DFT results

- monoclinic Ga3Al3NAs5 (Pm), N_{Ga}^{×} (site 1 of 3), supercell size: 24 atoms: HISS mean density of states in a window of roughly ±0.4 eV centred on EF 0.046 states/eV per atom
- orthorhombic La2AgCu (Pmn2_1), (1 0 0) slab, thickness t = 9.4 Å: r2SCAN average nearest-neighbour interatomic distance 2.911 angstrom, geometric slab thickness excluding atomic radii 7.134 angstrom, separation of the closest pair of atoms 2.736 angstrom
- In4Sn (P4/nbm), (101) surface, 9.2 Å film: HSE06 vacuum work function 4.0 eV
- NpBr3 (P63/m), (0001) surface, 4.4 Å film: PBEsol CBM depth below vacuum 4.6 eV
- Ta4WC5 (I4/mmm): MACE-MPA-0 (machine-learned potential) Hill-averaged shear modulus GH 197.4 GPa, Young's modulus (Voigt–Reuss–Hill average) 506.7 GPa, single-crystal elastic constant C11 645.3 GPa, single-crystal elastic constant C12 311.5 GPa, single-crystal elastic constant C13 215.4 GPa, single-crystal elastic constant C33 736.3 GPa
- RbSO2H (C2/m), neutral Rb vacancy (10-fold site), 40-atom cell, from the pure elements: r2SCAN E_form 4.9 eV
- triclinic Zn7Ga3 (P-1), v_{Zn}^{×} (site 2 of 4), in the zinc-rich limit, using a cell of 30 atoms: r2SCAN (remark: doubtful) E_form 0.1 eV
- Mn8N, film with its surfaces parallel to the (111) planes, roughly 8 angstroms thick: HSE12 calculated band gap 0.0 eV
- TiPtAu, film with its surfaces parallel to the (001) planes, film thickness ~8 Å, plane indexed on the ordered lattice, Ag replacing the outermost Au atoms: PBEsol average nearest-neighbour interatomic distance 2.690 angstrom, thickness between the outermost atoms 7.231 angstrom, nearest-neighbour separation between a substitutional atom and the host film 2.814 angstrom
- Ti3Ni4 (R-3), Pb substituting for Ti, 1 in 12: BEEF-vdW (remark: doubtful: the cells may differ in a second way, such as a distortion that only some of them made, so their differences needn't come from the stated change) mean density of states in a window of roughly ±0.4 eV centred on EF 0.798 states/eV per atom
- tetragonal LaSnSe (P4/nmm), (1 0 0) slab, thickness t = 8.4 Å: BEEF-vdW mean density of states in a window of roughly ±0.2 eV centred on EF 0.455 states/eV per atom
- molybdenite (MoS2) (P6_3/mmc): LDA calculated maximum gap around the Fermi energy 0.813 eV, calculated electronic gap between occupied and empty levels 0.813 eV
- orthorhombic Ba4ZnAg2Al (Pmm2): r2SCAN calculated band gap 0.0 eV
- trigonal In2Ga6N7As (P3m1), v_{N}^{×} (site 4 of 7), supercell size: 48 atoms: LDA (remark: doubtful) total spin magnetic moment of the cell 0.112 Bohr magnetons, largest atomic spin magnetic moment 0.018 Bohr magnetons
- tetragonal Hf5VRu4 (P4/mmm), (1 0 1) slab, thickness t = 12.6 Å: r2SCAN (remark: not the ground state; doubtful) mean density of states in a window of roughly ±0.2 eV centred on EF 0.575 states/eV per atom
- orthorhombic At (Cmce): HSE06+D3 calculated minimum direct energy gap 1.676 eV